First-principles data

Q: What does DFT-r2SCAN give for tetragonal GaPt₁₂Pd₃ (space group P4/mmm, #123)?
A: The mean Bader atomic volume of palladium is 13.5 Å³, the mean Bader atomic volume of platinum is 15.9 Å³ and the mean Bader atomic volume of gallium is 10.0 Å³.

Q: What does DFT-r2SCAN give for orthorhombic VNi₃Te₂Se₂ (space group Cmm2, #35)?
A: The mean Bader atomic volume of nickel is 14.6 Å³, the mean Bader atomic volume of vanadium is 10.6 Å³, the mean Bader atomic volume of tellurium is 32.3 Å³ and the mean Bader atomic volume of selenium is 26.9 Å³.

Q: What does DFT-r2SCAN give for hexagonal Zn₃Ag₂Sc₃ (space group P6̄2m, #189)?
A: The mean Bader atomic volume of scandium is 12.2 Å³, the mean Bader atomic volume of silver is 25.0 Å³ and the mean Bader atomic volume of zinc is 21.7 Å³.

Q: What does DFT-r2SCAN give for monoclinic InAu₂Sr₂ (space group C2/c, #15)?
A: The mean Bader atomic volume of strontium is 20.6 Å³, the mean Bader atomic volume of gold is 32.3 Å³ and the mean Bader atomic volume of indium is 32.1 Å³.

Task: estimate the DFT-r2SCAN result for K2Zn(NH2)4 (space group P-1).
Answer: mean Bader atomic volume of potassium 20.4 Å³, mean Bader atomic volume of zinc 12.9 Å³, mean Bader atomic volume of nitrogen 18.5 Å³ and mean Bader atomic volume of hydrogen 5.0 Å³

Q: What does DFT-r2SCAN give for monoclinic Zn₆Au₂Cu (space group C2/m, #12)?
A: The mean Bader atomic volume of copper is 12.5 Å³, the mean Bader atomic volume of gold is 20.4 Å³ and the mean Bader atomic volume of zinc is 12.7 Å³.

Q: What does r²SCAN+U+rVV10 give for tetragonal MnAgI₄ (space group I4̄, #82)?
A: The mean Bader atomic volume of silver is 23.9 Å³, the mean Bader atomic volume of manganese is 15.8 Å³ and the mean Bader atomic volume of iodine is 44.8 Å³.

Q: What does DFT-r2SCAN give for monoclinic Rb₂Si₂O₅ (space group C2/c, #15)?
A: The mean Bader atomic volume of rubidium is 28.1 Å³, the mean Bader atomic volume of silicon is 2.8 Å³ and the mean Bader atomic volume of oxygen is 18.9 Å³.

Q: What does r²SCAN+rVV10 give for triclinic C₂₈H₄₆Mn (space group P1̄, #2)?
A: The mean Bader atomic volume of manganese is 11.3 Å³, the mean Bader atomic volume of carbon is 9.1 Å³ and the mean Bader atomic volume of hydrogen is 7.0 Å³.

Q: What does DFT-r2SCAN give for monoclinic ZrLaBaN₃ (space group P2₁/m, #11)?
A: The mean Bader atomic volume of barium is 24.7 Å³, the mean Bader atomic volume of lanthanum is 20.0 Å³, the mean Bader atomic volume of zirconium is 12.0 Å³ and the mean Bader atomic volume of nitrogen is 16.4 Å³.

Task: estimate the DFT-r2SCAN result for tetragonal Al₃AgSc₄ (space group P4/mmm, #123).
Answer: mean Bader atomic volume of scandium 12.5 Å³, mean Bader atomic volume of silver 27.1 Å³ and mean Bader atomic volume of aluminum 26.2 Å³

Task: estimate the DFT-r2SCAN result for MnPd14Bi (space group P4/mmm).
Answer: mean Bader atomic volume of manganese 11.1 Å³, mean Bader atomic volume of palladium 15.6 Å³ and mean Bader atomic volume of bismuth 17.2 Å³

Q: What does r²SCAN+rVV10 give for rhombohedral In₂PrTlI₆ (space group R3, #146)?
A: The mean Bader atomic volume of thallium is 33.6 Å³, the mean Bader atomic volume of praseodymium is 22.0 Å³, the mean Bader atomic volume of indium is 33.4 Å³ and the mean Bader atomic volume of iodine is 52.9 Å³.

Q: What does DFT-r2SCAN give for BaLaMgRuO6 (space group I-4)?
A: The mean Bader atomic volume of barium is 20.1 Å³, the mean Bader atomic volume of lanthanum is 18.3 Å³, the mean Bader atomic volume of magnesium is 4.5 Å³, the mean Bader atomic volume of ruthenium is 9.5 Å³ and the mean Bader atomic volume of oxygen is 12.4 Å³.

Task: estimate the DFT-r2SCAN result for orthorhombic Sn₄Pd₄La₃ (space group Immm, #71).
Answer: mean Bader atomic volume of lanthanum 22.8 Å³, mean Bader atomic volume of palladium 23.8 Å³ and mean Bader atomic volume of tin 23.4 Å³

Q: What does r²SCAN+U give for monoclinic Mn₄HgCl₈ (space group C2/m, #12)?
A: The mean Bader atomic volume of mercury is 42.3 Å³, the mean Bader atomic volume of manganese is 11.4 Å³ and the mean Bader atomic volume of chlorine is 28.7 Å³.